Simulation summary

- TaNbVO6 (Cm): PBEsol formation energy -2.52 eV per atom